1. columbite-type NiNb2O6, V(O)[0], O-rich growth conditions: r²SCAN defect formation energy 5.5 eV
2. Ga2Mo3O12 (Pbcn): r²SCAN energy of formation -2.1 eV per atom
3. BaLaMgSbO6 (Pc): r²SCAN net moment 0.0 μB per atom
4. Li2Nd2Ge3 (Cmcm): r²SCAN (remark: 4f moments left out) net moment 0.0 μB per atom
5. LaLu3Cr6O24 (C2, monoclinic): r²SCAN volume 14 Å³ per atom
6. AlSBr (Pmmn, orthorhombic): rev-vdW-DF2 energy of formation -1.0 eV per atom
7. Ti2NbN4 (P-3m1): r²SCAN bulk modulus 288 GPa
8. Na2Cd (P63/mmc), (20-21) surface: r2SCAN+rVV10 work function 2.9 eV
9. Si39P2Se40S39 (P1, triclinic): vdW-DF3-opt2 energy above competing phases 27 meV/atom
10. CsSi17P3 (Pmmn): r2SCAN+rVV10 energy of formation -0.1 eV per atom
11. (0001) YSiTe3 surface (R-3, rhombohedral): r2SCAN+D4 surface energy 0.1 J/m²
12. Sc4As3Te (Cmmm, orthorhombic): r²SCAN shear modulus 58 GPa, Young's modulus 142 GPa
13. VNi5Ge3 (P63/mcm), (11-20) surface: r²SCAN surface energy 1.8 J/m²
14. TiClF3 (I41/a): a learned potential, on a structure that the potential relaxed and DFT didn't volume by a learned potential, on a structure that it relaxed and DFT didn't 19.60 Å³ per atom, formation energy by a learned potential, on a structure that it relaxed and DFT didn't -3.002 eV per atom, energy above rivals by a learned potential, on a structure that it relaxed and DFT didn't 32 meV per atom
15. Cu3VSe4 (Fmm2): HSE computed least direct gap 1.69 eV, computed band gap with spin-orbit coupling 1.37 eV
16. CaScMg7Sn (P4/mmm, tetragonal), H(i): r²SCAN binding energy of one added H atom 0.92 eV, volume that one added H atom takes up 0.9 Å³, change of the cell's net moment with one H atom added 1.6 μB
17. Pd2USe4 (I4_1/a, tetragonal): HSE computed band gap 0.8 eV
18. (001) BaSrIr surface (P2_1/m, monoclinic): r2SCAN+rVV10 surface energy 0.3 J/m²
19. ZnIn2SnN4 (I-42m): r2SCAN+rVV10 volume 14 Å³ per atom
20. NbMoTe3I (Pmmn, orthorhombic): r2SCAN+rVV10 net moment 0.0 μB per atom
21. Ta3NbW2Re4 (I4/mmm): r²SCAN energy of formation -0.4 eV per atom
22. Ti2GeSi3 (Pmmn), (001) surface: RPA, on RPBE's structures adsorption energy of CO in the RPA -0.63 eV
23. Cs2BeI4 (C2/m, monoclinic): r2SCAN+rVV10 energy of formation -1.3 eV per atom
24. MgWN2 (R3m): r²SCAN electronic permittivity by r2SCAN 9.81